crystal; space group; case; functional; result
Cu₁₆Zn₈Ge₇SiS₃₂; P1, #1; nonmagnetic calculation; r2SCANh; volume 18.5 Å³ per atom
GeTa13Mo7Se39; Pm; -; DFT-r2SCAN; formation energy -0.83 eV per atom